Computed values

formula  case  functional  remark  result
amorphous In-Zn-O with In:Zn = 1:1  In atom (bonded to 5 O at 2.11 to 2.24 Å), defect-free, quenched sample 4  r2SCAN  such values missed their lab check, which had only other elements; a learned potential made the glass  quadrupole coupling C_Q of ¹¹⁵In 178 MHz; field-gradient asymmetry η 0.51
amorphous In-Zn-O with In:Zn = 5:1  In atom (neighbours O at 2.02, 2.08, 2.13, 2.14 and 2.28 Å; nearest metal Zn at 3.03 Å; 2.6 Å from the defect) at an O vacancy (charge +2; the missing O was bonded to 4 In; nearest metals In at 2.3 Å, In at 2.5 Å, In at 2.6 Å, In at 2.7 Å and Zn at 3.2 Å)  HSE06 on r²SCAN geometries  such values missed their lab check, which had only other elements; a learned potential made the glass  quadrupole coupling C_Q of ¹¹⁵In -219 MHz; field-gradient asymmetry η 0.64
amorphous InGaZnO4  In atom (bonded to 5 O; 2.96 Å from the defect) at interstitial H (charge -1; as H on metal; nearest metals Zn at 1.7 Å, Zn at 1.7 Å, Ga at 2.2 Å, In at 2.8 Å and In at 3.0 Å)  HSE06 on r²SCAN geometries  such values missed their lab check, which had only other elements; a learned potential made the glass; usually not the lowest form at this charge  quadrupole coupling C_Q of ¹¹⁵In 180 MHz
amorphous phase of In-Ga-Zn-O with 2:2:1 cation stoichiometry  In atom (bonded to 6 O; 3.84 Å from the defect) at interstitial H (charge +1; as a hydroxyl; nearest metals Ga at 2.3 Å, Ga at 2.4 Å, Ga at 2.6 Å, Zn at 2.7 Å and In at 2.7 Å)  LAK on r²SCAN geometries  such values missed their lab check, which had only other elements; a learned potential made the glass  quadrupole coupling C_Q of ¹¹⁵In 127 MHz
amorphous In-Ga-O with In:Ga = 1:1  In atom (bonded to 5 O; 3.76 Å from the defect) at an O vacancy holding two H (charge +2; as one H on metal and a hydroxyl; the missing O was bonded to 1 In and 2 Ga; nearest metals Ga at 1.8 Å, Ga at 1.9 Å, In at 2.4 Å, Ga at 3.4 Å and In at 3.8 Å)  HSE06 on r²SCAN geometries  such values missed their lab check, which had only other elements; a learned potential made the glass  quadrupole coupling C_Q of ¹¹⁵In -290 MHz
amorphous phase of In-Ga-Zn-O with 4:1:1 cation stoichiometry  In atom (bonded to 6 O at 2.07 to 2.55 Å), defect-free, quenched sample 4  LAK on r²SCAN geometries  such values missed their lab check, which had only other elements; a learned potential made the glass  quadrupole coupling C_Q of ¹¹⁵In -183 MHz
amorphous phase of In-Ga-Zn-O with 1:2:1 cation stoichiometry  In atom (bonded to 6 O; 3.52 Å from the defect) at an O vacancy holding one H (charge -1; as H on metal; the missing O was bonded to 1 In, 1 Ga and 1 Zn; nearest metals In at 2.0 Å, Zn at 2.1 Å, Ga at 2.6 Å, Ga at 3.2 Å and Zn at 3.5 Å)  HSE06 on r²SCAN geometries  such values missed their lab check, which had only other elements; a learned potential made the glass; metals trap two of the electrons, and in HSE06 such forms are almost never as stable as charge +1; includes a lasting rearrangement of the glass; the sign means little, as η is near 1  quadrupole coupling C_Q of ¹¹⁵In -148 MHz
amorphous-phase In$_{2}$O$_{3}$  In atom (bonded to 5 O; 3.50 Å from the defect) at interstitial H (charge -1; as H on metal; nearest metals In at 1.8 Å, In at 2.0 Å, In at 2.8 Å, In at 3.2 Å and In at 3.3 Å)  HSE06 on r²SCAN geometries  such values missed their lab check, which had only other elements; a learned potential made the glass; usually not the lowest form at this charge  quadrupole coupling C_Q of ¹¹⁵In 279 MHz
amorphous phase of In-Ga-Zn-O with 2:1:1 cation stoichiometry  In atom (bonded to 5 O; to 6 O without the defect; 2.13 Å from the defect) at an O vacancy (charge 0; the missing O was bonded to 3 In and 1 Zn; nearest metals Zn at 1.7 Å, In at 2.1 Å, In at 2.1 Å, In at 2.6 Å and In at 3.5 Å)  r2SCAN  such values missed their lab check, which had only other elements; a learned potential made the glass  quadrupole coupling C_Q of ¹¹⁵In -219 MHz; field-gradient asymmetry η 0.37
amorphous phase of In-Ga-Zn-O with 2:1:3 cation stoichiometry  In atom (bonded to 5 O and 1 H; to 5 O without the defect; 2.07 Å from the defect) at an O vacancy holding two H (charge 0; as two H on metals; the missing O was bonded to 1 In and 2 Zn; nearest metals Zn at 2.2 Å, In at 2.2 Å, Zn at 2.4 Å, In at 2.9 Å and Zn at 3.2 Å)  LAK on r²SCAN geometries  such values missed their lab check, which had only other elements; a learned potential made the glass  quadrupole coupling C_Q of ¹¹⁵In -194 MHz
amorphous In-Zn-O with In:Zn = 2:1  In atom (bonded to 6 O; 3.38 Å from the defect) at interstitial H (charge +1; as a hydroxyl; nearest metals In at 2.4 Å, In at 2.7 Å, In at 2.8 Å, In at 2.9 Å and In at 3.3 Å)  r2SCAN  such values missed their lab check, which had only other elements; a learned potential made the glass  quadrupole coupling C_Q of ¹¹⁵In 324 MHz; field-gradient asymmetry η 0.53
amorphous In-Ga-O with In:Ga = 3:1  In atom (neighbours O at 2.14, 2.20, 2.21, 2.33, 2.41 and 2.48 Å; H at 1.84 Å; nearest metal In at 3.33 Å; 1.84 Å from the defect) at interstitial H (charge -1; as H on metal; nearest metals In at 1.8 Å, In at 2.0 Å, Ga at 2.8 Å, In at 3.0 Å and Ga at 3.7 Å)  r2SCAN  such values missed their lab check, which had only other elements; a learned potential made the glass; usually not the lowest form at this charge  quadrupole coupling C_Q of ¹¹⁵In 210 MHz; field-gradient asymmetry η 0.62
amorphous phase of In-Ga-Zn-O with 2:1:2 cation stoichiometry  In atom (bonded to 5 O; 2.78 Å from the defect) at interstitial H (charge +1; as a hydroxyl; nearest metals In at 2.5 Å, Zn at 2.7 Å, In at 2.8 Å, Ga at 2.9 Å and In at 3.1 Å)  r2SCAN  such values missed their lab check, which had only other elements; a learned potential made the glass  quadrupole coupling C_Q of ¹¹⁵In 221 MHz; field-gradient asymmetry η 0.85
amorphous phase of In-Ga-Zn-O with 5:1:3 cation stoichiometry  In atom (bonded to 5 O and 2 H; to 5 O without the defect; 2.26 Å from the defect) at an O vacancy holding two H (charge 0; as two H on metals; the missing O was bonded to 3 In and 1 Ga; nearest metals Ga at 1.9 Å, In at 2.3 Å, In at 2.3 Å, In at 2.4 Å and In at 3.5 Å)  HSE06 on r²SCAN geometries  such values missed their lab check, which had only other elements; a learned potential made the glass  quadrupole coupling C_Q of ¹¹⁵In -306 MHz
amorphous In-Ga-Zn oxide (In:Ga:Zn = 5:1:6)  In atom (bonded to 5 O; to 6 O without the defect; 2.41 Å from the defect) at an O vacancy (charge +2; the missing O was bonded to 2 In and 2 Zn; nearest metals Zn at 2.3 Å, In at 2.4 Å, Zn at 2.5 Å, In at 2.6 Å and Zn at 3.0 Å)  r2SCAN  such values missed their lab check, which had only other elements; a learned potential made the glass  quadrupole coupling C_Q of ¹¹⁵In 184 MHz; field-gradient asymmetry η 0.70
amorphous In-Ga-Zn oxide (In:Ga:Zn = 10:1:1)  In atom (bonded to 5 O at 2.07 to 2.28 Å) (the lower in coupling of 2 such), defect-free, quenched sample 1  r²SCAN with semicore states  such values missed their lab check, which had only other elements; a learned potential made the glass  quadrupole coupling C_Q of ¹¹⁵In 151 MHz